Relaxed structures from a DFT study of Be on Al's site at the As core of the 30° Shockley partial in AlAs (F-43m)

They can include metastable forms and reference structures, such as a clean host or a free molecule. Learned potentials proposed many of the starting structures, and made any amorphous part.

The defect in the dipole's cell (Al287As288Be, charge +1), relaxed in r2SCAN:
576
Lattice="21.4726 -19.6914 0.9582 20.3661 19.6914 -0.876 0 0 16.0645" pbc="T T T"
As 12.512 9.408 -0.374
Al 14.847 10.218 -0.255
Al 28.769 10.243 -0.31
As 17.212 6.138 -0.203
As 24.183 6.134 -0.168
Al 19.532 6.95 -0.169
Al 26.488 6.96 -0.226
As 19.511 9.409 -0.188
As 26.464 9.41 -0.232
Al 21.83 10.225 -0.182
As 14.875 12.689 -0.236
As 21.836 12.684 -0.151
Al 17.21 13.502 -0.161
Al 24.151 13.503 -0.179
As 21.94 2.855 -0.082
Al 17.268 3.68 -0.132
Al 24.242 3.68 -0.108
As 17.275 15.968 -0.076
As 24.177 15.96 -0.106
Al 19.614 16.804 -0.051
Al 22.065 0.401 0.046
As 19.759 -0.414 0.059
Al 15.174 0.399 0.054
Al 19.895 -2.868 0.171
Al 26.912 -2.875 0.237
Al 13.006 -2.854 0.291
As 12.921 -0.403 0.253
As 29.34 -6.962 0.388
As 31.688 -3.614 0.376
Al 10.746 -6.287 0.466
Al 31.668 -6.114 0.479
As 10.785 -3.885 0.477
As 8.405 -7.011 0.594
Al 6.114 -2.896 0.708
Al 34.052 -2.903 0.778
As 6.171 -0.43 0.856
Al 3.934 0.439 0.955
As 34.325 -0.43 1.1
As 41.274 -0.423 1.058
Al 38.983 0.42 1.114
As 4.244 2.884 1.2
Al 6.614 3.67 1.273
Al 34.608 3.788 1.43
As 6.66 6.137 1.374
Al 32.257 0.669 1.521
As 34.595 6.221 1.493
As 32.281 3.045 1.642
Al 9.011 6.916 1.557
Al 11.346 10.245 1.612
As 11.442 2.666 1.672
As 13.697 6.11 1.709
Al 29.951 7.012 1.665
As 29.942 9.451 1.681
As 9.724 -0.551 1.776
Al 13.706 3.633 1.782
Al 27.691 3.708 1.827
As 20.703 6.134 1.847
As 27.658 6.157 1.78
Al 16.022 6.936 1.791
Al 23.015 6.953 1.838
As 16.017 9.404 1.765
As 22.992 9.409 1.823
Al 18.344 10.22 1.818
Al 25.304 10.229 1.784
As 18.364 12.685 1.848
As 25.305 12.682 1.811
As 18.451 2.86 1.897
As 25.41 2.859 1.908
Al 20.762 3.677 1.911
Al 20.689 13.506 1.867
As 20.744 15.968 1.948
Al 23.068 16.803 1.928
Be 11.755 0.389 2.024
Al 25.566 0.407 2.035
As 16.293 -0.411 2.105
As 23.266 -0.422 2.058
As 30.194 -0.41 2.051
Al 18.589 0.407 2.061
As 18.767 -16.811 2.191
Al 21.091 -15.982 2.158
As 21.149 -13.523 2.24
As 21.082 -3.689 2.186
Al 16.424 -2.862 2.211
Al 23.396 -2.877 2.193
Al 16.546 -12.67 2.293
Al 23.477 -12.707 2.252
As 16.535 -10.222 2.325
As 23.496 -10.244 2.282
Al 18.852 -9.411 2.282
Al 25.826 -9.435 2.329
As 18.824 -6.957 2.267
As 25.819 -6.968 2.303
Al 14.178 -6.144 2.348
Al 21.14 -6.145 2.253
As 14.129 -3.695 2.307
As 28.116 -3.684 2.286
Al 30.45 -2.877 2.337
Al 28.148 -6.157 2.374
Al 9.581 -2.948 2.389
As 30.496 -10.29 2.472
Al 11.895 -9.437 2.46
As 11.881 -6.997 2.495
As 32.837 -6.958 2.519
Al 7.248 -6.188 2.61
Al 35.18 -6.177 2.72
As 7.274 -3.741 2.663
Al 7.58 0.393 2.719
As 35.23 -3.7 2.799
Al 37.59 -2.894 2.892
As 2.846 -0.424 2.967
Al 0.56 0.42 3.021
As 37.767 -0.424 3.091
Al 35.503 0.468 3.147
As 7.831 2.815 3.265
As 35.677 2.909 3.425
Al 33.443 7.006 3.53
Al 10.221 3.552 3.566
As 10.187 6.051 3.587
As 12.513 9.406 3.643
Al 31.085 3.798 3.676
As 31.119 6.226 3.662
Al 12.509 6.922 3.69
Al 28.776 10.256 3.698
As 14.932 2.848 3.825
As 28.842 2.893 3.85
As 17.206 6.127 3.813
As 24.185 6.139 3.845
Al 19.527 6.945 3.847
Al 26.488 6.97 3.791
As 19.513 9.406 3.828
As 26.469 9.421 3.782
Al 14.844 10.223 3.759
Al 21.833 10.227 3.834
As 14.867 12.697 3.782
Al 24.167 13.513 3.834
As 21.941 2.857 3.928
Al 17.255 3.665 3.884
Al 24.239 3.684 3.906
As 21.848 12.688 3.864
Al 17.203 13.505 3.854
As 17.258 15.971 3.94
As 24.225 15.976 3.907
Al 22.084 0.403 4.048
Al 28.992 0.458 4.032
Al 19.595 16.801 3.964
As 12.659 -0.393 4.055
As 19.79 -0.419 4.06
As 26.726 -0.427 4.075
Al 15.006 0.391 4.058
As 22.228 -16.811 4.161
Al 17.637 -15.969 4.215
Al 24.566 -15.987 4.174
As 17.603 -3.693 4.214
As 24.582 -3.695 4.224
Al 19.906 -2.873 4.184
As 17.675 -13.512 4.291
As 24.631 -13.526 4.263
Al 19.997 -12.695 4.256
Al 26.969 -12.721 4.329
As 26.995 -10.252 4.35
As 20.005 -10.237 4.288
Al 15.377 -9.417 4.346
Al 22.328 -9.424 4.287
As 15.351 -6.969 4.338
As 22.309 -6.964 4.269
Al 24.634 -6.158 4.297
Al 17.66 -6.144 4.277
Al 26.903 -2.884 4.264
Al 12.944 -2.817 4.285
As 13.069 -10.251 4.435
As 29.338 -6.964 4.409
As 31.687 -3.625 4.414
Al 29.331 -9.447 4.457
Al 10.689 -6.129 4.483
Al 31.668 -6.125 4.502
As 10.646 -3.651 4.492
As 8.397 -6.989 4.605
Al 6.186 -2.892 4.713
Al 34.049 -2.895 4.807
As 6.451 -0.429 4.798
Al 4.114 0.409 4.932
As 34.299 -0.418 5.129
As 41.199 -0.423 5.073
Al 38.911 0.424 5.134
As 4.274 2.867 5.207
Al 6.63 3.664 5.263
As 6.667 6.131 5.377
Al 34.598 3.785 5.476
As 34.591 6.218 5.527
Al 9.014 6.912 5.558
Al 11.347 10.245 5.628
Al 32.245 0.671 5.673
As 11.397 2.781 5.701
As 32.268 3.049 5.681
As 13.693 6.113 5.729
Al 29.943 7.019 5.685
As 29.939 9.457 5.689
Al 13.735 3.642 5.803
As 27.651 6.162 5.794
Al 16.024 6.937 5.805
As 16.017 9.405 5.777
As 22.989 9.403 5.839
Al 18.345 10.221 5.831
Al 25.301 10.22 5.801
As 25.294 12.671 5.833
As 18.456 2.859 5.907
As 25.396 2.859 5.922
Al 20.767 3.674 5.926
Al 27.675 3.714 5.861
As 20.704 6.131 5.861
Al 23.016 6.948 5.854
As 18.366 12.685 5.858
Al 20.691 13.508 5.877
Al 23.071 16.809 5.926
As 16.302 -0.418 6.036
Al 18.599 0.404 6.037
As 20.748 15.97 5.951
As 23.234 -0.427 6.076
As 30.167 -0.421 6.077
Al 25.523 0.405 6.057
As 18.749 -16.811 6.212
Al 21.077 -15.981 6.176
As 21.075 -3.693 6.207
Al 16.427 -2.868 6.207
Al 23.388 -2.881 6.213
Al 11.683 0.366 6.202
As 21.141 -13.522 6.257
Al 16.542 -12.673 6.318
Al 23.469 -12.703 6.269
As 16.532 -10.224 6.349
As 23.491 -10.242 6.299
Al 18.849 -9.413 6.302
Al 25.822 -9.436 6.347
As 18.82 -6.96 6.289
As 25.814 -6.97 6.321
Al 14.181 -6.151 6.341
Al 21.136 -6.149 6.272
As 14.129 -3.699 6.267
As 28.107 -3.688 6.309
Al 11.894 -9.443 6.442
As 11.882 -7.003 6.436
Al 28.143 -6.161 6.396
Al 30.441 -2.884 6.376
As 30.498 -10.294 6.485
As 32.837 -6.96 6.541
Al 7.237 -6.212 6.637
Al 9.543 -3.007 6.623
Al 35.176 -6.164 6.741
As 7.235 -3.77 6.717
As 35.219 -3.686 6.832
Al 37.58 -2.887 6.913
As 2.869 -0.415 6.904
Al 7.38 0.429 6.948
Al 0.572 0.42 6.981
As 37.732 -0.42 7.125
As 9.556 -0.604 7.241
Al 35.448 0.453 7.244
As 7.786 2.852 7.301
As 35.664 2.9 7.463
Al 10.177 3.593 7.632
As 10.175 6.077 7.611
Al 33.427 7.027 7.558
Al 31.077 3.809 7.722
As 31.106 6.24 7.677
Al 12.508 6.929 7.711
As 12.513 9.41 7.66
Al 28.768 10.239 7.716
As 14.964 2.855 7.845
As 17.214 6.138 7.828
Al 26.486 6.959 7.816
As 19.512 9.408 7.843
As 26.463 9.409 7.801
Al 14.847 10.224 7.772
As 14.874 12.696 7.79
As 21.938 2.853 7.949
As 28.832 2.891 7.86
Al 17.279 3.681 7.898
Al 24.24 3.677 7.933
As 24.182 6.132 7.865
Al 19.535 6.949 7.863
Al 21.831 10.224 7.851
As 21.835 12.682 7.88
Al 17.21 13.506 7.867
Al 24.15 13.501 7.851
As 17.273 15.971 7.947
As 24.173 15.958 7.924
Al 28.944 0.448 8.039
Al 19.612 16.806 7.974
As 12.986 -0.458 8.141
As 19.752 -0.416 8.08
As 26.681 -0.427 8.074
Al 15.233 0.409 8.066
Al 22.059 0.398 8.072
As 22.232 -16.813 8.166
Al 17.619 -15.974 8.239
Al 24.571 -15.99 8.176
As 17.585 -3.686 8.229
As 24.573 -3.7 8.24
Al 19.894 -2.87 8.201
As 17.671 -13.517 8.312
As 24.633 -13.529 8.27
Al 19.993 -12.699 8.275
Al 26.973 -12.731 8.339
As 20.004 -10.241 8.305
Al 22.326 -9.428 8.305
As 22.307 -6.969 8.286
Al 24.629 -6.16 8.314
Al 17.649 -6.14 8.294
Al 13.019 -2.916 8.305
Al 26.89 -2.88 8.284
As 26.996 -10.26 8.364
Al 15.365 -9.407 8.365
As 15.334 -6.955 8.355
As 29.338 -6.969 8.426
As 31.69 -3.622 8.437
As 13.049 -10.218 8.454
Al 29.332 -9.451 8.471
Al 10.746 -6.3 8.492
Al 31.666 -6.117 8.52
As 10.781 -3.893 8.498
As 8.404 -7.015 8.62
Al 6.109 -2.901 8.736
Al 34.045 -2.829 8.842
As 6.155 -0.43 8.873
Al 3.918 0.441 8.977
As 41.262 -0.42 9.071
Al 38.964 0.417 9.126
As 34.18 -0.367 9.194
As 4.242 2.883 9.232
Al 6.608 3.676 9.303
As 6.657 6.14 9.406
Al 34.543 3.771 9.501
As 34.587 6.212 9.538
Al 9.006 6.919 9.59
Al 11.347 10.248 9.646
As 11.442 2.815 9.702
As 32.235 3.028 9.678
As 13.706 6.133 9.743
Al 29.943 7.028 9.705
As 29.938 9.465 9.711
As 9.601 -0.614 9.777
Al 13.764 3.67 9.819
As 27.657 6.152 9.816
Al 16.035 6.948 9.822
As 16.021 9.412 9.793
Al 18.348 10.225 9.848
Al 25.304 10.224 9.818
As 25.299 12.678 9.844
As 18.455 2.86 9.931
As 25.411 2.858 9.947
Al 20.768 3.675 9.947
Al 27.702 3.697 9.895
As 20.704 6.133 9.88
Al 23.018 6.95 9.873
As 22.991 9.406 9.856
As 18.365 12.689 9.876
Al 20.689 13.509 9.897
As 30.074 -0.437 10.013
As 20.742 15.97 9.975
Al 23.065 16.804 9.958
As 16.304 -0.413 10.135
As 23.24 -0.426 10.093
Al 11.794 0.399 10.085
Al 18.605 0.407 10.094
Al 25.534 0.404 10.082
As 18.759 -16.815 10.221
Al 21.083 -15.985 10.188
As 21.073 -3.692 10.219
Al 16.435 -2.868 10.243
Al 23.386 -2.88 10.229
As 21.145 -13.526 10.271
Al 16.533 -12.674 10.333
Al 23.473 -12.711 10.284
As 23.491 -10.25 10.315
Al 18.847 -9.414 10.315
As 18.819 -6.96 10.3
As 25.808 -6.979 10.336
Al 21.135 -6.148 10.286
As 14.137 -3.699 10.339
As 28.091 -3.703 10.322
Al 32.203 0.676 10.333
As 16.53 -10.223 10.36
Al 25.82 -9.442 10.361
Al 14.181 -6.153 10.381
Al 28.135 -6.167 10.409
Al 9.57 -3.011 10.425
Al 30.407 -2.851 10.366
As 30.497 -10.289 10.506
Al 11.894 -9.435 10.496
As 11.88 -6.994 10.527
As 32.84 -6.958 10.555
Al 7.243 -6.203 10.642
Al 35.183 -6.168 10.748
As 7.257 -3.755 10.696
As 35.242 -3.699 10.825
Al 7.506 0.41 10.765
Al 37.599 -2.888 10.921
As 2.843 -0.423 10.993
Al 0.556 0.42 11.04
As 37.811 -0.429 11.114
Al 35.52 0.39 11.188
As 7.825 2.819 11.299
As 35.669 2.864 11.455
As 10.183 6.065 11.628
Al 33.433 7.016 11.567
Al 10.201 3.576 11.655
Al 31.136 3.839 11.721
As 31.105 6.266 11.7
Al 12.512 6.926 11.732
As 12.513 9.408 11.676
Al 28.776 10.257 11.735
As 17.209 6.132 11.847
Al 26.493 6.968 11.828
As 26.47 9.42 11.817
Al 14.847 10.222 11.79
As 14.871 12.693 11.807
As 14.942 2.854 11.869
As 28.889 2.865 11.881
Al 17.268 3.671 11.92
Al 24.246 3.681 11.947
As 24.188 6.137 11.881
Al 19.531 6.948 11.881
As 19.513 9.409 11.86
Al 21.833 10.228 11.867
As 21.846 12.69 11.896
Al 17.205 13.504 11.886
Al 24.165 13.513 11.868
As 24.219 15.976 11.939
As 21.945 2.857 11.967
As 17.264 15.968 11.969
Al 19.599 16.802 11.995
As 19.789 -0.417 12.104
As 26.695 -0.426 12.113
Al 15.079 0.404 12.115
Al 22.086 0.403 12.094
Al 28.989 0.393 12.056
As 22.227 -16.811 12.188
Al 17.61 -15.981 12.243
Al 24.564 -15.987 12.206
Al 19.908 -2.872 12.22
As 12.744 -0.422 12.234
As 17.673 -13.521 12.322
As 24.631 -13.526 12.295
Al 19.992 -12.7 12.287
As 20.003 -10.24 12.32
Al 22.325 -9.427 12.319
As 22.305 -6.968 12.302
Al 24.629 -6.16 12.33
Al 17.661 -6.144 12.311
As 17.604 -3.691 12.25
As 24.571 -3.701 12.257
Al 12.959 -2.871 12.337
Al 26.888 -2.878 12.296
Al 26.969 -12.719 12.364
As 26.997 -10.25 12.382
Al 15.377 -9.41 12.382
As 15.351 -6.961 12.377
As 29.345 -6.959 12.438
As 31.705 -3.596 12.427
As 13.071 -10.241 12.47
Al 29.334 -9.442 12.491
Al 10.69 -6.132 12.52
Al 31.672 -6.096 12.527
As 10.645 -3.648 12.535
As 8.396 -6.987 12.64
Al 6.181 -2.897 12.752
Al 34.086 -2.865 12.835
As 6.439 -0.434 12.848
Al 32.29 0.675 12.934
Al 4.101 0.41 12.969
As 41.228 -0.425 13.104
As 34.431 -0.445 13.23
Al 38.946 0.42 13.153
As 4.272 2.867 13.24
Al 6.629 3.663 13.311
As 6.667 6.132 13.412
Al 34.579 3.778 13.484
As 34.601 6.217 13.551
Al 9.013 6.912 13.607
As 32.294 3.006 13.693
Al 29.944 7.03 13.72
As 29.938 9.467 13.731
Al 11.346 10.249 13.66
As 11.397 2.779 13.751
As 13.693 6.113 13.765
As 27.659 6.152 13.828
Al 16.024 6.938 13.84
As 16.017 9.405 13.81
Al 25.302 10.222 13.834
As 18.457 2.861 13.946
Al 13.734 3.642 13.852
Al 27.708 3.697 13.867
As 20.704 6.133 13.895
Al 23.017 6.95 13.886
As 22.99 9.405 13.872
Al 18.345 10.221 13.865
As 18.366 12.686 13.892
As 25.295 12.673 13.866
Al 20.691 13.509 13.911
As 25.416 2.859 13.96
Al 20.768 3.676 13.961
As 20.747 15.971 13.986
Al 23.071 16.81 13.964
As 16.307 -0.417 14.105
As 23.248 -0.423 14.125
As 30.304 -0.359 14.06
Al 18.603 0.407 14.086
Al 25.543 0.405 14.103
As 18.755 -16.812 14.233
Al 21.079 -15.981 14.205
As 21.078 -3.69 14.243
Al 16.429 -2.869 14.245
Al 23.391 -2.878 14.247
As 21.145 -13.521 14.287
Al 16.544 -12.67 14.344
Al 23.472 -12.701 14.301
As 23.495 -10.24 14.33
Al 18.852 -9.411 14.334
As 18.822 -6.957 14.323
Al 21.138 -6.146 14.305
As 14.13 -3.693 14.332
As 28.124 -3.675 14.328
As 16.536 -10.221 14.381
Al 25.825 -9.431 14.379
As 25.821 -6.965 14.35
Al 14.181 -6.145 14.386
Al 28.15 -6.146 14.42
Al 30.446 -2.808 14.36
Al 11.678 0.38 14.353
As 30.499 -10.293 14.52
Al 11.894 -9.436 14.476
As 11.882 -6.996 14.475
As 32.838 -6.955 14.565
Al 7.239 -6.21 14.674
Al 9.544 -2.993 14.677
Al 35.184 -6.182 14.77
As 7.238 -3.769 14.752
As 35.243 -3.714 14.85
Al 37.597 -2.891 14.946
As 2.874 -0.415 14.95
Al 0.578 0.42 15.024
Al 7.388 0.433 14.996
As 37.82 -0.431 15.167
Al 35.559 0.451 15.209
As 9.554 -0.601 15.309
As 7.798 2.854 15.337
As 35.691 2.899 15.466
As 10.178 6.061 15.649
Al 33.435 7.031 15.569
Al 10.206 3.566 15.727
Al 31.115 3.796 15.68
As 31.12 6.23 15.706
Al 12.504 6.925 15.751
As 14.959 2.852 15.884
As 28.866 2.894 15.891
Al 29.045 0.451 16.008
As 26.761 -0.418 16.114
As 22.233 -16.811 16.198
Al 24.572 -15.989 16.211
Al 17.639 -15.97 16.262
As 17.682 -13.513 16.338
As 24.634 -13.528 16.302
Al 20 -12.694 16.305
As 20.01 -10.236 16.336
Al 22.332 -9.422 16.336
As 22.315 -6.963 16.318
Al 24.639 -6.153 16.344
Al 17.65 -6.137 16.328
As 17.587 -3.683 16.267
As 24.59 -3.691 16.271
Al 26.975 -12.73 16.375
As 26.998 -10.257 16.396
Al 15.369 -9.405 16.395
As 15.338 -6.954 16.392
As 13.052 -10.216 16.484
Al 29.333 -9.447 16.504
